Computed values

At the ωB97M-V//ωB97X-D3(BJ) level, the gas-phase dissociative ionization e⁻ + MoCp2Br2 → MoCpBr2 + Cp⁺ + 2 e⁻ (remark: not checked against measurements) shows a thermochemical threshold energy at 0 K of 10.99 eV.
According to RPBE//rev-vdW-DF2, CHCC(ads) → CH(ads) + C2(ads) on Al3Ti(110) with Al termination (remark: not checked against measurements) has a reaction energy (each species adsorbed separately) of 0.91 eV.
At the RPBE + a wind-force scattering model level, the jump of one solute In atom into a neighboring Nb vacancy in Nb (Im-3m) (2.86 Å jump with fractional vector 0.5, 0.5, 0.5) (remark: the same calculation in r2SCAN missed its lab check; its sign is often wrong in transition metals) shows an electron-wind coefficient K, the wind's effective charge times the resistivity (negative if pushed along the electron flow) (current along the jump) of 73 μΩ cm.
According to optB88-vdW//rev-vdW-DF2, dissociation of adsorbed P2 into 2 P adatoms on the Si-terminated TaSi2(10-12) surface (remark: not checked against measurements; the surface itself rearranges) has a reaction energy (each species adsorbed separately) of -0.11 eV.